Formula; Space group; Method; Effective mass of electrons [m0]
ScYAl2O6; No. 44; PBE; 1.50